BaSr3Ca4Sn4 intermetallic (#6)
functional: GGA-PBEsol
energy relative to the composition-weighted average of BaCaSn and SrCaSn in their Pnma forms: 2.153 meV per atom